Calculated properties

gaseous ReO3(NH2), name: amidotrioxorhenium; G0W0@ωB97X-D3(BJ)//ωB97X-D3(BJ) (remark: not checked against measurements); binding energy of occupied level 1, counted from the highest, with levels of like energy grouped 11.2 eV; binding energy of occupied level 2, counted from the highest, with levels of like energy grouped 11.7 eV; binding energy of occupied level 3, counted from the highest, with levels of like energy grouped 12.2 eV; binding energy of occupied level 4, counted from the highest, with levels of like energy grouped 12.7 eV; binding energy of occupied level 5, counted from the highest, with levels of like energy grouped 14.3 eV; binding energy of occupied level 6, counted from the highest, with levels of like energy grouped 14.7 eV
gaseous BeMe2, name: dimethylberyllium; G0W0@ωB97X-D3(BJ)//ωB97X-D3(BJ); binding energy of occupied level 1, counted from the highest, with levels of like energy grouped 10.7 eV
gaseous SiEt(OMe), name: ethyl(methoxo)silicon; G0W0@ωB97X-D3(BJ)//ωB97X-D3(BJ); binding energy of occupied level 1, counted from the highest, with levels of like energy grouped 8.4 eV; binding energy of occupied level 2, counted from the highest, with levels of like energy grouped 11.5 eV; binding energy of occupied level 3, counted from the highest, with levels of like energy grouped 11.6 eV; binding energy of occupied level 4, counted from the highest, with levels of like energy grouped 12.5 eV; binding energy of occupied level 5, counted from the highest, with levels of like energy grouped 12.6 eV; binding energy of occupied level 6, counted from the highest, with levels of like energy grouped 13.5 eV
gaseous InCl2(OSiMe3), name: dichloro(trimethylsiloxo)indium; G0W0@ωB97X-D3(BJ)//ωB97X-D3(BJ); binding energy of occupied level 1, counted from the highest, with levels of like energy grouped 10.6 eV
gaseous Ir(allyl)(CO)3, name: (allyl)tricarbonyliridium; G0W0@ωB97X-D3(BJ)//ωB97X-D3(BJ) (remark: not checked against measurements); binding energy of occupied level 1, counted from the highest, with levels of like energy grouped 8.0 eV; binding energy of occupied level 2, counted from the highest, with levels of like energy grouped 9.2 eV; binding energy of occupied level 3, counted from the highest, with levels of like energy grouped 9.3 eV; binding energy of occupied level 4, counted from the highest, with levels of like energy grouped 10.2 eV; binding energy of occupied level 5, counted from the highest, with levels of like energy grouped 10.5 eV; binding energy of occupied level 6, counted from the highest, with levels of like energy grouped 11.6 eV
gaseous SnH3(NMe2), name: (dimethylamido)trihydridotin; G0W0@ωB97X-D3(BJ)//ωB97X-D3(BJ); binding energy of occupied level 1, counted from the highest, with levels of like energy grouped 8.4 eV
gaseous SiHCl, name: chlorosilylene; G0W0@ωB97X-D3(BJ)//ωB97X-D3(BJ); binding energy of occupied level 1, counted from the highest, with levels of like energy grouped 9.6 eV; binding energy of occupied level 2, counted from the highest, with levels of like energy grouped 12.5 eV; binding energy of occupied level 3, counted from the highest, with levels of like energy grouped 13.6 eV; binding energy of occupied level 4, counted from the highest, with levels of like energy grouped 17.2 eV
gaseous Ir(iPr-amd)(CO), name: carbonyl(N,N'-diisopropylacetamidinato)iridium; G0W0@ωB97X-D3(BJ)//ωB97X-D3(BJ) (remark: not checked against measurements); binding energy of occupied level 1, counted from the highest, with levels of like energy grouped 6.9 eV; binding energy of occupied level 2, counted from the highest, with levels of like energy grouped 7.0 eV; binding energy of occupied level 3, counted from the highest, with levels of like energy grouped 7.8 eV; binding energy of occupied level 4, counted from the highest, with levels of like energy grouped 8.9 eV; binding energy of occupied level 5, counted from the highest, with levels of like energy grouped 9.0 eV; binding energy of occupied level 6, counted from the highest, with levels of like energy grouped 10.6 eV
gaseous IrH(PF3)4, name: hydridotetrakis(trifluorophosphine)iridium; G0W0@ωB97X-D3(BJ)//ωB97X-D3(BJ) (remark: not checked against measurements); binding energy of occupied level 1, counted from the highest, with levels of like energy grouped 9.3 eV; binding energy of occupied level 2, counted from the highest, with levels of like energy grouped 11.4 eV; binding energy of occupied level 3, counted from the highest, with levels of like energy grouped 12.0 eV; binding energy of occupied level 4, counted from the highest, with levels of like energy grouped 14.1 eV; binding energy of occupied level 5, counted from the highest, with levels of like energy grouped 14.9 eV; binding energy of occupied level 6, counted from the highest, with levels of like energy grouped 16.0 eV
gaseous GeCl(OH), name: chloro(hydroxo)germanium; G0W0@ωB97X-D3(BJ)//ωB97X-D3(BJ); binding energy of occupied level 1, counted from the highest, with levels of like energy grouped 10.7 eV; binding energy of occupied level 2, counted from the highest, with levels of like energy grouped 11.8 eV; binding energy of occupied level 3, counted from the highest, with levels of like energy grouped 12.8 eV; binding energy of occupied level 4, counted from the highest, with levels of like energy grouped 13.1 eV; binding energy of occupied level 5, counted from the highest, with levels of like energy grouped 15.7 eV; binding energy of occupied level 6, counted from the highest, with levels of like energy grouped 18.5 eV
gaseous ZrF(OH), name: fluoro(hydroxo)zirconium; G0W0@ωB97X-D3(BJ)//ωB97X-D3(BJ) (remark: not checked against measurements; a ground state's spin is unsure); binding energy of occupied level 1, counted from the highest, with levels of like energy grouped 6.9 eV; binding energy of occupied level 2, counted from the highest, with levels of like energy grouped 7.2 eV; binding energy of occupied level 3, counted from the highest, with levels of like energy grouped 12.2 eV; binding energy of occupied level 4, counted from the highest, with levels of like energy grouped 14.1 eV; binding energy of occupied level 5, counted from the highest, with levels of like energy grouped 14.4 eV; binding energy of occupied level 6, counted from the highest, with levels of like energy grouped 17.0 eV
gaseous C2F3I, name: trifluoroiodoethylene; G0W0@ωB97X-D3(BJ)//ωB97X-D3(BJ); binding energy of occupied level 1, counted from the highest, with levels of like energy grouped 9.6 eV; binding energy of occupied level 2, counted from the highest, with levels of like energy grouped 10.7 eV; binding energy of occupied level 3, counted from the highest, with levels of like energy grouped 11.6 eV; binding energy of occupied level 4, counted from the highest, with levels of like energy grouped 13.7 eV; binding energy of occupied level 5, counted from the highest, with levels of like energy grouped 16.1 eV; binding energy of occupied level 6, counted from the highest, with levels of like energy grouped 16.8 eV
gaseous ZrEtCl, name: chloro(ethyl)zirconium; G0W0@ωB97X-D3(BJ)//ωB97X-D3(BJ) (remark: not checked against measurements; a ground state's spin is unsure); binding energy of occupied level 1, counted from the highest, with levels of like energy grouped 6.5 eV; binding energy of occupied level 2, counted from the highest, with levels of like energy grouped 6.8 eV; binding energy of occupied level 3, counted from the highest, with levels of like energy grouped 9.1 eV; binding energy of occupied level 4, counted from the highest, with levels of like energy grouped 11.3 eV; binding energy of occupied level 5, counted from the highest, with levels of like energy grouped 12.0 eV; binding energy of occupied level 6, counted from the highest, with levels of like energy grouped 13.0 eV
gaseous CoCp(CO)(PH3), name: carbonyl(cyclopentadienyl)(phosphine)cobalt; G0W0@ωB97X-D3(BJ)//ωB97X-D3(BJ) (remark: not checked against measurements); binding energy of occupied level 1, counted from the highest, with levels of like energy grouped 6.7 eV; binding energy of occupied level 2, counted from the highest, with levels of like energy grouped 6.9 eV; binding energy of occupied level 3, counted from the highest, with levels of like energy grouped 7.5 eV; binding energy of occupied level 4, counted from the highest, with levels of like energy grouped 8.7 eV; binding energy of occupied level 5, counted from the highest, with levels of like energy grouped 9.2 eV; binding energy of occupied level 6, counted from the highest, with levels of like energy grouped 9.3 eV
gaseous SiPhF3, name: trifluoro(phenyl)silane; G0W0@ωB97X-D3(BJ)//ωB97X-D3(BJ); binding energy of occupied level 1, counted from the highest, with levels of like energy grouped 9.9 eV; binding energy of occupied level 2, counted from the highest, with levels of like energy grouped 12.1 eV; binding energy of occupied level 3, counted from the highest, with levels of like energy grouped 12.8 eV; binding energy of occupied level 4, counted from the highest, with levels of like energy grouped 13.2 eV; binding energy of occupied level 5, counted from the highest, with levels of like energy grouped 14.4 eV; binding energy of occupied level 6, counted from the highest, with levels of like energy grouped 15.4 eV
gaseous S(NMe2)2, name: bis(dimethylamido)sulfur; G0W0@ωB97X-D3(BJ)//ωB97X-D3(BJ); binding energy of occupied level 1, counted from the highest, with levels of like energy grouped 8.4 eV; binding energy of occupied level 2, counted from the highest, with levels of like energy grouped 8.7 eV; binding energy of occupied level 3, counted from the highest, with levels of like energy grouped 9.5 eV; binding energy of occupied level 4, counted from the highest, with levels of like energy grouped 12.0 eV; binding energy of occupied level 5, counted from the highest, with levels of like energy grouped 13.3 eV; binding energy of occupied level 6, counted from the highest, with levels of like energy grouped 13.5 eV